Calculated properties

crystal, case, method, remark, direction-averaged optical permittivity
O-deficient t-Hf0.75Zr0.25O2 (P42/nmc) with 4.69% of O sites vacant and uncompensated, "stress-free, Hf24Zr8O61 SQS supercell, one configuration", PBEsol, not checked against measurements, 6.04
P21/c monoclinic phase of HfO2 with Ti dopants occupying 18.8% of cation sites, "stress-free, Hf26Ti6O64 SQS supercell, one configuration", r2SCAN, not checked against measurements, 4.90
"monoclinic (P21/c) HfO2 with La on 12.5% of the cation sites and compensating vacancies on 3.12% of the O sites, with the dopants clustered on neighbouring sites", fully relaxed Hf28La4O62 supercell, HSE06, not checked against measurements; the monoclinic phase is strongly distorted, 4.21
tetragonal (P42/nmc) ZrO2 with Mg on 3.12% of the cation sites and compensating vacancies on 1.56% of the O sites, "clamped to the polar phase's (111) plane at +1% biaxial strain, in its own lowest orientation, one quasi-random Zr31MgO63 cell", LDA, not checked against measurements, 5.47
t-ZrO2 (space group P42/nmc) with 6.25% Ge on cation sites and 3.12% uncompensated V_O per O site, "stress-free, Zr30Ge2O62 SQS supercell, one configuration", r²SCAN+rVV10, not checked against measurements, 5.20
t-phase HfO2 (space group P42/nmc) with 6.25 cation% Ti, "in-plane cell vectors of the polar phase's (001) plane scaled by 0% biaxial strain, own orientation of lowest energy, one special quasi-random Hf30Ti2O64 cell", r2SCAN, "not checked against measurements; the tetragonal cell is distorted, and is tetragonal only on average", 4.76
tetragonal (P42/nmc) ZrO2 with Gd on 3.12% of the cation sites and F on 1.56% of the anion sites, "stress-free, one quasi-random Zr31GdO63F cell", HSE06, not checked against measurements, 4.69
"HfO2:Al,Si (P21/c monoclinic), Al on 12.5% and Si on 6.25% of cation sites, compensating vacancies on 3.12% of O sites", "stress-free, Hf26Al4Si2O62 SQS supercell, one configuration", PBEsol, not checked against measurements, 4.61